When MgCr2Pt9 (space group P4/mmm) is calculated with r2SCAN, the mean Bader basin volume (Mg) is 4.9 Å³, the mean Bader basin volume (Cr) is 9.4 Å³ and the mean Bader basin volume (Pt) is 17.3 Å³.
We ran r2SCAN on Ba4Pd3Ge (space group Pmm2) and found that its mean Bader basin volume (Ba) is 30.7 Å³, its mean Bader basin volume (Pd) is 32.7 Å³ and its mean Bader basin volume (Ge) is 33.4 Å³.